Computed values

Within r²SCAN, half-Heusler YNiBi in F-43m (remark: signs depend on the cell's orientation) is found to have an e14 of 0.23 C m⁻². triclinic Al11NO15 in P1, No. 1 was studied in r²SCAN (remark: signs depend on the cell's orientation), where its e21 equals 0.14 C m⁻², its e22 equals 0.10 C m⁻², its e23 equals -0.07 C m⁻², its e24 equals -0.03 C m⁻², its e25 equals -0.01 C m⁻² and its e26 equals 0.01 C m⁻². tetragonal AgB2O4 in I-42d, No. 122 was studied in r²SCAN and HSE06 (remark: signs depend on the cell's orientation), where its e14 equals 0.13 C m⁻² and its e36 equals 0.16 C m⁻². triclinic Gd2Ge2O7 (gadolinium pyrogermanate) in P1, No. 1 was studied in r²SCAN and HSE06 (remark: signs depend on the cell's orientation), where its e11 equals -0.10 C m⁻², its e12 equals 0.45 C m⁻², its e13 equals 0.47 C m⁻², its e14 equals -0.31 C m⁻², its e15 equals -0.45 C m⁻² and its e16 equals -0.70 C m⁻². Within r²SCAN, Cu2ZnIn2S5 in Cm (remark: signs depend on the cell's orientation) is found to have an e31 of 0.15 C m⁻², an e32 of -0.14 C m⁻², an e33 of 0.04 C m⁻² and an e35 of 0.08 C m⁻². Within r²SCAN+rVV10 and r²SCAN, tetragonal AgAlMg2Te4 in I-42m, No. 121 (remark: signs depend on the cell's orientation) is found to have an e14 of -0.14 C m⁻² and an e36 of -0.08 C m⁻². mozartite CaHMnO5Si was studied in r²SCAN+U and HSE06 (remark: signs depend on the cell's orientation), where its e14 equals 0.06 C m⁻², its e25 equals -0.02 C m⁻² and its e36 equals 0.09 C m⁻². Within r²SCAN+rVV10 and r²SCAN, BaAg2SnTe3S in P1 (remark: signs depend on the cell's orientation) is found to have an e21 of 0.14 C m⁻², an e22 of -0.09 C m⁻², an e23 of 0.15 C m⁻², an e24 of 0.02 C m⁻², an e25 of 0.08 C m⁻² and an e26 of 0.08 C m⁻².